When orthorhombic ordered Ge0.25Si0.75O2 (Cmmm, No. 65) (+2.4% biaxial strain in the (001) plane) is calculated with PBEsol, the directionally averaged hole effective mass (harmonic mean) is 1.341 m₀, the strain energy is 12.25 meV per atom and the average in-plane stress (tensile positive) is 9.783 GPa.
When tetragonal ordered Hf0.5Zr0.5SiO4 (I-4m2, No. 119) (+1.6% biaxial strain in the (001) plane, other dimensions held) is calculated with PBE (remark: doubtful), the directionally averaged hole effective mass (harmonic mean) is 2.377 m₀.